HSE06 on r²SCAN geometries gives an O atom (bonded to 3 Ga at 1.85 to 1.89 Å) in a-GaZnO (Ga:Zn = 2:1) (defect-free, melt-quenched sample 5) (remark: such values missed their lab check; a learned potential made the glass) a C_Q(¹⁷O) of 6.48 MHz.
DFT-r2SCAN gives an O atom (bonded to 3 In and 1 Ga; 2.71 Å from the defect) at an O vacancy holding two H (charge +2; as one H on metal and a hydroxyl; the missing O was bonded to 4 In; nearest metals In at 2.2 Å, In at 2.2 Å, In at 2.2 Å, In at 2.7 Å and In at 3.8 Å) in a-InGaO (In:Ga = 3:1) (remark: such values missed their lab check; a learned potential made the glass) a C_Q(¹⁷O) of 2.74 MHz and a η_Q of 0.16.
HSE06 on r²SCAN geometries gives an O atom (bonded to 4 In; 3.79 Å from the defect) at an O vacancy (charge 0; the missing O was bonded to 4 In; nearest metals In at 1.9 Å, In at 2.3 Å, In at 2.5 Å, In at 2.7 Å and Zn at 3.1 Å) in a-InZnO (In:Zn = 5:1) (remark: such values missed their lab check; a learned potential made the glass; it may ionize in a larger cell) a C_Q(¹⁷O) of -3.24 MHz.
LAK on r²SCAN geometries gives an O atom (bonded to 3 Ga; 3.62 Å from the defect) at interstitial H (charge +1; as a hydroxyl; nearest metals Ga at 2.3 Å, Ga at 2.6 Å, Ga at 2.8 Å, Ga at 2.8 Å and Ga at 2.8 Å) in a-InGaO (In:Ga = 1:5) (remark: such values missed their lab check; a learned potential made the glass) a C_Q(¹⁷O) of 5.61 MHz.
HSE06 on r²SCAN geometries predicts that an O atom (bonded to 2 In and 1 Ga; 3.20 Å from the defect) at an O vacancy holding one H (charge +1; as H on metal; the missing O was bonded to 4 In; nearest metals In at 2.2 Å, In at 2.2 Å, In at 2.4 Å, In at 2.6 Å and In at 3.6 Å) in a-InGaO (In:Ga = 2:1) (remark: such values missed their lab check; a learned potential made the glass) has a C_Q(¹⁷O) of 4.00 MHz.
DFT-r2SCAN gives an O atom (bonded to 1 In, 1 Ga and 1 Zn at 1.81 to 2.13 Å) in a-InGaZnO (In:Ga:Zn = 1:1:4) (defect-free, melt-quenched sample 5) (remark: such values missed their lab check; a learned potential made the glass) a C_Q(¹⁷O) of 4.80 MHz and a η_Q of 0.39.
DFT-r2SCAN predicts that an O atom (bonded to 4 In at 2.15 to 2.30 Å) in a-InGaZnO (In:Ga:Zn = 3:2:1) (defect-free, melt-quenched sample 7) (remark: such values missed their lab check; a learned potential made the glass) has a C_Q(¹⁷O) of -2.41 MHz and a η_Q of 0.54.
DFT-r2SCAN gives an O atom (bonded to 1 In, 1 Ga and 2 Zn at 1.90 to 2.29 Å) in a-InGaZnO (In:Ga:Zn = 2:1:1) (defect-free, melt-quenched sample 8) (remark: such values missed their lab check; a learned potential made the glass) a C_Q(¹⁷O) of 3.82 MHz and a η_Q of 0.85.